Computed values

## GeBiSbTe4 in No. 160
rev-vdW-DF2 results
cell volume per atom: 31.8 A^3/atom